solid Ru(C5H4Me)(CO)2I, molecular crystal, space group P-1, 2 formula units per primitive cell / rev-vdW-DF2 (remark: this method missed its lab check on differences between like compounds; melting and decomposition are ignored; this method overstates metal-organics' vapor pressures, on average over tenfold; this functional's sublimation energies depend on the pseudopotentials) / decadic logarithm of the saturation pressure p_sat in Pa at 25 °C: -1.6 / decadic logarithm of the saturation pressure p_sat in Pa at 50 °C: -0.2 / decadic logarithm of the saturation pressure p_sat in Pa at 100 °C: 1.9 / decadic logarithm of the saturation pressure p_sat in Pa at 150 °C: 3.5 / sublimation temperature at 1 Torr vapor pressure: 379 K
solid Bi(Me)3, molecular crystal, space group P-1, 2 formula units per primitive cell / PBE0-D4//rev-vdW-DF2 (remark: the same calculation in rev-vdW-DF2 missed its lab check on differences between like compounds; melting and decomposition are ignored; this method overstates metal-organics' vapor pressures, on average over tenfold) / decadic logarithm of the saturation pressure p_sat in Pa at -125 °C: -3.5 / decadic logarithm of the saturation pressure p_sat in Pa at -75 °C: 0.9 / decadic logarithm of the saturation pressure p_sat in Pa at -25 °C: 3.5 / decadic logarithm of the saturation pressure p_sat in Pa at 25 °C: 5.2 / sublimation temperature at 1 Torr vapor pressure: 219 K
solid Cu3(C5HF6N2)3 (C5HF6N2 has SMILES FC(F)(F)c1cc(C(F)(F)F)[n-]n1), molecular crystal, space group P-1, 2 formula units per primitive cell / r2SCAN-D4//rev-vdW-DF2 (remark: the same calculation in rev-vdW-DF2 missed its lab check on differences between like compounds; melting and decomposition are ignored; this method overstates metal-organics' vapor pressures, on average over tenfold; a very soft mode may overstate the entropy and pressure) / decadic logarithm of the saturation pressure p_sat in Pa at 25 °C: -8.3 / decadic logarithm of the saturation pressure p_sat in Pa at 100 °C: -2.6 / decadic logarithm of the saturation pressure p_sat in Pa at 150 °C: 0.0 / decadic logarithm of the saturation pressure p_sat in Pa at 200 °C: 2.1 / sublimation temperature at 1 Torr vapor pressure: 474 K
solid In(iPr-amd)3, molecular crystal, space group R3, 1 formula unit per primitive cell, an ordered model of a disordered crystal / r2SCAN+rVV10//rev-vdW-DF2 (remark: the same calculation in rev-vdW-DF2 missed its lab check on differences between like compounds; melting and decomposition are ignored) / decadic logarithm of the saturation pressure p_sat in Pa at 25 °C: -6.1 / decadic logarithm of the saturation pressure p_sat in Pa at 125 °C: 0.0 / decadic logarithm of the saturation pressure p_sat in Pa at 175 °C: 2.0 / decadic logarithm of the saturation pressure p_sat in Pa at 225 °C: 3.7 / sublimation temperature at 1 Torr vapor pressure: 450 K
solid Y2(C4H14NSi2)6 (C4H14NSi2 has SMILES C[SiH](C)[N-][SiH](C)C), molecular crystal, space group P-1, 2 formula units per primitive cell / r2SCAN-D4//rev-vdW-DF2 (remark: the same calculation in rev-vdW-DF2 missed its lab check on differences between like compounds; melting and decomposition are ignored; this method overstates metal-organics' vapor pressures, on average over tenfold) / decadic logarithm of the saturation pressure p_sat in Pa at 25 °C: -3.0 / decadic logarithm of the saturation pressure p_sat in Pa at 100 °C: 2.1 / decadic logarithm of the saturation pressure p_sat in Pa at 150 °C: 4.5 / decadic logarithm of the saturation pressure p_sat in Pa at 200 °C: 6.4 / sublimation temperature at 1 Torr vapor pressure: 373 K
solid Nb(C2H6Se)Cl5 (C2H6Se has SMILES C[Se]C), molecular crystal, space group Cmc21, 2 formula units per primitive cell / PBE0-D4//rev-vdW-DF2 (remark: the same calculation in rev-vdW-DF2 missed its lab check on differences between like compounds; melting and decomposition are ignored; this method overstates metal-organics' vapor pressures, on average over tenfold) / decadic logarithm of the saturation pressure p_sat in Pa at 25 °C: 0.2 / decadic logarithm of the saturation pressure p_sat in Pa at 50 °C: 1.3 / decadic logarithm of the saturation pressure p_sat in Pa at 100 °C: 3.2 / decadic logarithm of the saturation pressure p_sat in Pa at 150 °C: 4.6 / sublimation temperature at 1 Torr vapor pressure: 343 K
solid Cu2(C10H21N2)2 (C10H21N2 has SMILES CCC(C)N=C(C)[N-]C(C)CC), molecular crystal, space group C2/c, 2 formula units per primitive cell, an ordered model of a disordered crystal / r2SCAN-D4//rev-vdW-DF2 (remark: the same calculation in rev-vdW-DF2 missed its lab check on differences between like compounds; melting and decomposition are ignored; this method overstates metal-organics' vapor pressures, on average over tenfold; the crystal's structure is less sure, from a coarse mesh; a very soft mode may overstate the entropy and pressure) / decadic logarithm of the saturation pressure p_sat in Pa at 25 °C: -3.4 / decadic logarithm of the saturation pressure p_sat in Pa at 125 °C: 2.0 / decadic logarithm of the saturation pressure p_sat in Pa at 175 °C: 3.7 / decadic logarithm of the saturation pressure p_sat in Pa at 225 °C: 5.1 / sublimation temperature at 1 Torr vapor pressure: 402 K
solid Si6Cl12 (SMILES Cl[Si]1(Cl)[Si](Cl)(Cl)[Si](Cl)(Cl)[Si](Cl)(Cl)[Si](Cl)(Cl)[Si]1(Cl)Cl), molecular crystal, space group C2/c, 2 formula units per primitive cell / r2SCAN-D4//rev-vdW-DF2 (remark: the same calculation in rev-vdW-DF2 missed its lab check on differences between like compounds; melting and decomposition are ignored) / decadic logarithm of the saturation pressure p_sat in Pa at 25 °C: 0.4 / decadic logarithm of the saturation pressure p_sat in Pa at 75 °C: 2.6 / decadic logarithm of the saturation pressure p_sat in Pa at 125 °C: 4.2 / decadic logarithm of the saturation pressure p_sat in Pa at 175 °C: 5.5 / sublimation temperature at 1 Torr vapor pressure: 337 K
solid Co(C7H10N2)2(C8H5F3NO)2 (C7H10N2 has SMILES CN(C)c1ccncc1, C8H5F3NO has SMILES [O-]C(=Cc1ccccn1)C(F)(F)F), molecular crystal, space group P-1, 1 formula unit per primitive cell / rev-vdW-DF2 (remark: this method missed its lab check on differences between like compounds; melting and decomposition are ignored; this method overstates metal-organics' vapor pressures, on average over tenfold; a free molecule has an imaginary mode; a very soft mode may overstate the entropy and pressure; this functional's sublimation energies depend on the pseudopotentials) / decadic logarithm of the saturation pressure p_sat in Pa at 25 °C: -17.3 / decadic logarithm of the saturation pressure p_sat in Pa at 275 °C: 0.4 / decadic logarithm of the saturation pressure p_sat in Pa at 325 °C: 2.2 / decadic logarithm of the saturation pressure p_sat in Pa at 375 °C: 3.6 / sublimation temperature at 1 Torr vapor pressure: 596 K
Os(C₅H₅)₂ (solid), molecular crystal, space group Pnma, 4 formula units per primitive cell, hypothetical packing copied from the Ru analogue / PBE0-D4//rev-vdW-DF2 (remark: the same calculation in rev-vdW-DF2 missed its lab check on differences between like compounds; melting and decomposition are ignored; this method overstates metal-organics' vapor pressures, on average over tenfold) / decadic logarithm of the saturation pressure p_sat in Pa at 25 °C: 0.1 / decadic logarithm of the saturation pressure p_sat in Pa at 50 °C: 1.3 / decadic logarithm of the saturation pressure p_sat in Pa at 100 °C: 3.0 / decadic logarithm of the saturation pressure p_sat in Pa at 150 °C: 4.3 / sublimation temperature at 1 Torr vapor pressure: 346 K
Mo₂(O₂CCF₃)₄ (solid), molecular crystal, space group P-1, 1 formula unit per primitive cell / r2SCAN-D4//rev-vdW-DF2 (remark: the same calculation in rev-vdW-DF2 missed its lab check on differences between like compounds; melting and decomposition are ignored; this method overstates metal-organics' vapor pressures, on average over tenfold; a very soft mode may overstate the entropy and pressure) / decadic logarithm of the saturation pressure p_sat in Pa at 25 °C: -4.5 / decadic logarithm of the saturation pressure p_sat in Pa at 50 °C: -2.7 / decadic logarithm of the saturation pressure p_sat in Pa at 100 °C: 0.2 / decadic logarithm of the saturation pressure p_sat in Pa at 150 °C: 2.4 / sublimation temperature at 1 Torr vapor pressure: 415 K
solid Al(PMe3)Cl3, molecular crystal, space group P21/m, 2 formula units per primitive cell / r2SCAN-D4//rev-vdW-DF2 (remark: the same calculation in rev-vdW-DF2 missed its lab check on differences between like compounds; melting and decomposition are ignored; this method overstates metal-organics' vapor pressures, on average over tenfold) / decadic logarithm of the saturation pressure p_sat in Pa at 25 °C: -0.9 / decadic logarithm of the saturation pressure p_sat in Pa at 75 °C: 1.5 / decadic logarithm of the saturation pressure p_sat in Pa at 125 °C: 3.2 / decadic logarithm of the saturation pressure p_sat in Pa at 175 °C: 4.6 / sublimation temperature at 1 Torr vapor pressure: 365 K
solid Mg2(dmamp)2(acac)2, molecular crystal, space group P-1, 1 formula unit per primitive cell / r2SCAN-D4//rev-vdW-DF2 (remark: the same calculation in rev-vdW-DF2 missed its lab check on differences between like compounds; melting and decomposition are ignored; this method overstates metal-organics' vapor pressures, on average over tenfold) / decadic logarithm of the saturation pressure p_sat in Pa at 25 °C: -2.6 / decadic logarithm of the saturation pressure p_sat in Pa at 100 °C: 1.9 / decadic logarithm of the saturation pressure p_sat in Pa at 150 °C: 4.0 / decadic logarithm of the saturation pressure p_sat in Pa at 200 °C: 5.6 / sublimation temperature at 1 Torr vapor pressure: 378 K
solid Ti(C15H28N3)(NMe2)3 (C15H28N3 has SMILES CN(C)C(=NC1CCCCC1)[N-]C1CCCCC1), molecular crystal, space group P21/c, 4 formula units per primitive cell / PBE0-D4//rev-vdW-DF2 (remark: the same calculation in rev-vdW-DF2 missed its lab check on differences between like compounds; melting and decomposition are ignored; this method overstates metal-organics' vapor pressures, on average over tenfold) / decadic logarithm of the saturation pressure p_sat in Pa at 25 °C: -0.4 / decadic logarithm of the saturation pressure p_sat in Pa at 100 °C: 3.5 / decadic logarithm of the saturation pressure p_sat in Pa at 150 °C: 5.3 / decadic logarithm of the saturation pressure p_sat in Pa at 200 °C: 6.7 / sublimation temperature at 1 Torr vapor pressure: 343 K
solid Ge2H6S (SMILES [GeH3][S][GeH3]), molecular crystal, space group Pbcn, 8 formula units per primitive cell, hypothetical packing copied from the Si analogue / r2SCAN-D4//rev-vdW-DF2 (remark: the same calculation in rev-vdW-DF2 missed its lab check on differences between like compounds; melting and decomposition are ignored) / decadic logarithm of the saturation pressure p_sat in Pa at -100 °C: -0.4 / decadic logarithm of the saturation pressure p_sat in Pa at -50 °C: 3.0 / decadic logarithm of the saturation pressure p_sat in Pa at 0 °C: 5.1 / decadic logarithm of the saturation pressure p_sat in Pa at 25 °C: 5.8 / sublimation temperature at 1 Torr vapor pressure: 208 K
solid Zr(C5H5)2Cl2, molecular crystal, space group P-1, 4 formula units per primitive cell / PBE0-D4//rev-vdW-DF2 (remark: the same calculation in rev-vdW-DF2 missed its lab check on differences between like compounds; melting and decomposition are ignored; this method overstates metal-organics' vapor pressures, on average over tenfold) / decadic logarithm of the saturation pressure p_sat in Pa at 25 °C: -1.1 / decadic logarithm of the saturation pressure p_sat in Pa at 100 °C: 2.3 / decadic logarithm of the saturation pressure p_sat in Pa at 150 °C: 3.8 / decadic logarithm of the saturation pressure p_sat in Pa at 200 °C: 5.0 / sublimation temperature at 1 Torr vapor pressure: 369 K
SiBr₄ (solid), molecular crystal, space group P21/c, 4 formula units per primitive cell / PBE0-D4//rev-vdW-DF2 (remark: the same calculation in rev-vdW-DF2 missed its lab check on differences between like compounds; melting and decomposition are ignored) / decadic logarithm of the saturation pressure p_sat in Pa at -50 °C: -1.9 / decadic logarithm of the saturation pressure p_sat in Pa at 0 °C: 0.9 / decadic logarithm of the saturation pressure p_sat in Pa at 25 °C: 1.9 / decadic logarithm of the saturation pressure p_sat in Pa at 50 °C: 2.8 / sublimation temperature at 1 Torr vapor pressure: 305 K
solid Al(C4H14BN2)2H (C4H14BN2 has SMILES CN(C)[BH2-]N(C)C), molecular crystal, space group Pnn2, 2 formula units per primitive cell, an ordered model of a disordered crystal / r2SCAN+rVV10//rev-vdW-DF2 (remark: the same calculation in rev-vdW-DF2 missed its lab check on differences between like compounds; melting and decomposition are ignored) / decadic logarithm of the saturation pressure p_sat in Pa at 25 °C: -3.3 / decadic logarithm of the saturation pressure p_sat in Pa at 100 °C: 0.4 / decadic logarithm of the saturation pressure p_sat in Pa at 150 °C: 2.1 / decadic logarithm of the saturation pressure p_sat in Pa at 200 °C: 3.5 / sublimation temperature at 1 Torr vapor pressure: 423 K
solid Al(NMe3)H3, molecular crystal, space group R3m, 1 formula unit per primitive cell, hypothetical packing copied from the Ga analogue / r2SCAN-D4//rev-vdW-DF2 (remark: the same calculation in rev-vdW-DF2 missed its lab check on differences between like compounds; melting and decomposition are ignored; this method overstates metal-organics' vapor pressures, on average over tenfold; the crystal has an imaginary mode) / decadic logarithm of the saturation pressure p_sat in Pa at 0 °C: 1.0 / decadic logarithm of the saturation pressure p_sat in Pa at 25 °C: 2.0 / decadic logarithm of the saturation pressure p_sat in Pa at 50 °C: 2.8 / decadic logarithm of the saturation pressure p_sat in Pa at 100 °C: 4.2 / sublimation temperature at 1 Torr vapor pressure: 302 K
Zr(NO₃)₄ (solid), molecular crystal, space group P21/c, 4 formula units per primitive cell, hypothetical packing copied from the Ti analogue / PBE0-D4//rev-vdW-DF2 (remark: the same calculation in rev-vdW-DF2 missed its lab check on differences between like compounds; melting and decomposition are ignored) / decadic logarithm of the saturation pressure p_sat in Pa at -25 °C: 1.6 / decadic logarithm of the saturation pressure p_sat in Pa at 25 °C: 4.1 / decadic logarithm of the saturation pressure p_sat in Pa at 75 °C: 5.8 / sublimation temperature at 1 Torr vapor pressure: 257 K
solid Ga(C7H9N)Cl2H (C7H9N has SMILES Cc1cncc(C)c1), molecular crystal, space group P21/c, 4 formula units per primitive cell / PBE0-D4//rev-vdW-DF2 (remark: the same calculation in rev-vdW-DF2 missed its lab check on differences between like compounds; melting and decomposition are ignored; this method overstates metal-organics' vapor pressures, on average over tenfold) / decadic logarithm of the saturation pressure p_sat in Pa at 25 °C: -3.6 / decadic logarithm of the saturation pressure p_sat in Pa at 100 °C: 0.4 / decadic logarithm of the saturation pressure p_sat in Pa at 150 °C: 2.3 / decadic logarithm of the saturation pressure p_sat in Pa at 200 °C: 3.8 / sublimation temperature at 1 Torr vapor pressure: 418 K
solid In2(C7H10F6NO2)2(Me)4 (C7H10F6NO2 has SMILES COCCNCC([O-])(C(F)(F)F)C(F)(F)F), molecular crystal, space group P21/c, 2 formula units per primitive cell / PBE0-D4//rev-vdW-DF2 (remark: the same calculation in rev-vdW-DF2 missed its lab check on differences between like compounds; melting and decomposition are ignored; this method overstates metal-organics' vapor pressures, on average over tenfold) / decadic logarithm of the saturation pressure p_sat in Pa at 25 °C: -1.9 / decadic logarithm of the saturation pressure p_sat in Pa at 100 °C: 2.0 / decadic logarithm of the saturation pressure p_sat in Pa at 150 °C: 3.9 / decadic logarithm of the saturation pressure p_sat in Pa at 200 °C: 5.4 / sublimation temperature at 1 Torr vapor pressure: 375 K
solid Cu(C5H2F7N2)2 (C5H2F7N2 has SMILES N=C(C(F)=C([NH-])C(F)(F)F)C(F)(F)F), molecular crystal, space group P21/c, 2 formula units per primitive cell / PBE0-D4//rev-vdW-DF2 (remark: the same calculation in rev-vdW-DF2 missed its lab check on differences between like compounds; melting and decomposition are ignored; this method overstates metal-organics' vapor pressures, on average over tenfold) / decadic logarithm of the saturation pressure p_sat in Pa at 25 °C: -0.3 / decadic logarithm of the saturation pressure p_sat in Pa at 50 °C: 1.2 / decadic logarithm of the saturation pressure p_sat in Pa at 100 °C: 3.5 / decadic logarithm of the saturation pressure p_sat in Pa at 150 °C: 5.3 / sublimation temperature at 1 Torr vapor pressure: 342 K
solid Zn2(C8H18NO)2(Et)2 (C8H18NO has SMILES CC(CC(C)(C)[O-])N(C)C), molecular crystal, space group P-1, 1 formula unit per primitive cell / PBE0-D4//rev-vdW-DF2 (remark: the same calculation in rev-vdW-DF2 missed its lab check on differences between like compounds; melting and decomposition are ignored; this method overstates metal-organics' vapor pressures, on average over tenfold) / decadic logarithm of the saturation pressure p_sat in Pa at 25 °C: -1.8 / decadic logarithm of the saturation pressure p_sat in Pa at 125 °C: 3.1 / decadic logarithm of the saturation pressure p_sat in Pa at 175 °C: 4.8 / decadic logarithm of the saturation pressure p_sat in Pa at 225 °C: 6.1 / sublimation temperature at 1 Torr vapor pressure: 372 K
Ta₄F₂₀ (solid), molecular crystal, space group C2/m, 1 formula unit per primitive cell / PBE0-D4//rev-vdW-DF2 (remark: the same calculation in rev-vdW-DF2 missed its lab check on differences between like compounds; melting and decomposition are ignored; a very soft mode may overstate the entropy and pressure) / decadic logarithm of the saturation pressure p_sat in Pa at 0 °C: 3.1 / decadic logarithm of the saturation pressure p_sat in Pa at 25 °C: 4.6 / decadic logarithm of the saturation pressure p_sat in Pa at 50 °C: 5.8 / decadic logarithm of the saturation pressure p_sat in Pa at 100 °C: 7.8 / sublimation temperature at 1 Torr vapor pressure: 259 K
solid Ga(C3H9As)I3 (C3H9As has SMILES C[As](C)C), molecular crystal, space group P-1 / rev-vdW-DF2 (remark: this method missed its lab check on differences between like compounds; melting and decomposition are ignored; this method overstates metal-organics' vapor pressures, on average over tenfold; this functional's sublimation energies depend on the pseudopotentials) / decadic logarithm of the saturation pressure p_sat in Pa at 25 °C: -3.1 / decadic logarithm of the saturation pressure p_sat in Pa at 100 °C: 0.7 / decadic logarithm of the saturation pressure p_sat in Pa at 150 °C: 2.5 / decadic logarithm of the saturation pressure p_sat in Pa at 200 °C: 3.9 / sublimation temperature at 1 Torr vapor pressure: 411 K
solid Al(iPr-guan)3, molecular crystal, space group P-1, 2 formula units per primitive cell, hypothetical packing copied from the In analogue / rev-vdW-DF2 (remark: this method missed its lab check on differences between like compounds; melting and decomposition are ignored; this method overstates metal-organics' vapor pressures, on average over tenfold; this functional's sublimation energies depend on the pseudopotentials) / decadic logarithm of the saturation pressure p_sat in Pa at 25 °C: -8.5 / decadic logarithm of the saturation pressure p_sat in Pa at 200 °C: 0.9 / decadic logarithm of the saturation pressure p_sat in Pa at 250 °C: 2.5 / decadic logarithm of the saturation pressure p_sat in Pa at 300 °C: 3.7 / sublimation temperature at 1 Torr vapor pressure: 512 K
solid Cu2(C11H23N2O)2 (C11H23N2O has SMILES CC(C)N=C([N-]C(C)C)OC(C)(C)C), molecular crystal, space group Pbca, 4 formula units per primitive cell / r2SCAN+rVV10//rev-vdW-DF2 (remark: the same calculation in rev-vdW-DF2 missed its lab check on differences between like compounds; melting and decomposition are ignored) / decadic logarithm of the saturation pressure p_sat in Pa at 25 °C: -9.2 / decadic logarithm of the saturation pressure p_sat in Pa at 125 °C: -1.8 / decadic logarithm of the saturation pressure p_sat in Pa at 175 °C: 0.7 / decadic logarithm of the saturation pressure p_sat in Pa at 225 °C: 2.6 / sublimation temperature at 1 Torr vapor pressure: 485 K
solid Zn(tBu)2, molecular crystal, space group Pnma, 4 formula units per primitive cell / r2SCAN-D4//rev-vdW-DF2 (remark: the same calculation in rev-vdW-DF2 missed its lab check on differences between like compounds; melting and decomposition are ignored; this method overstates metal-organics' vapor pressures, on average over tenfold; a very soft mode may overstate the entropy and pressure) / decadic logarithm of the saturation pressure p_sat in Pa at -25 °C: 0.8 / decadic logarithm of the saturation pressure p_sat in Pa at 25 °C: 3.2 / decadic logarithm of the saturation pressure p_sat in Pa at 75 °C: 4.9 / sublimation temperature at 1 Torr vapor pressure: 274 K
solid W(C6H6)(CO)3, molecular crystal, space group P21/m, 2 formula units per primitive cell / r2SCAN+rVV10//rev-vdW-DF2 (remark: the same calculation in rev-vdW-DF2 missed its lab check on differences between like compounds; melting and decomposition are ignored; a very soft mode may overstate the entropy and pressure) / decadic logarithm of the saturation pressure p_sat in Pa at 25 °C: -5.0 / decadic logarithm of the saturation pressure p_sat in Pa at 100 °C: -0.9 / decadic logarithm of the saturation pressure p_sat in Pa at 150 °C: 1.0 / decadic logarithm of the saturation pressure p_sat in Pa at 200 °C: 2.5 / sublimation temperature at 1 Torr vapor pressure: 461 K
solid Sn(OCH2tBu)2, molecules joined by long bonds, space group P1, 2 formula units per primitive cell / r2SCAN-D4//rev-vdW-DF2 (remark: the same calculation in rev-vdW-DF2 missed its lab check on differences between like compounds; melting and decomposition are ignored; this method overstates metal-organics' vapor pressures, on average over tenfold; the molecule's bonding changes as it leaves the crystal) / decadic logarithm of the saturation pressure p_sat in Pa at 25 °C: -10.3 / decadic logarithm of the saturation pressure p_sat in Pa at 225 °C: 1.1 / decadic logarithm of the saturation pressure p_sat in Pa at 275 °C: 2.7 / decadic logarithm of the saturation pressure p_sat in Pa at 325 °C: 3.9 / sublimation temperature at 1 Torr vapor pressure: 529 K
solid Ga(acac)(Me)2, molecular crystal, space group P-1, 2 formula units per primitive cell, hypothetical packing copied from the In analogue / r2SCAN-D4//rev-vdW-DF2 (remark: the same calculation in rev-vdW-DF2 missed its lab check on differences between like compounds; melting and decomposition are ignored; this method overstates metal-organics' vapor pressures, on average over tenfold) / decadic logarithm of the saturation pressure p_sat in Pa at -50 °C: -0.9 / decadic logarithm of the saturation pressure p_sat in Pa at 0 °C: 2.3 / decadic logarithm of the saturation pressure p_sat in Pa at 25 °C: 3.4 / decadic logarithm of the saturation pressure p_sat in Pa at 50 °C: 4.4 / sublimation temperature at 1 Torr vapor pressure: 270 K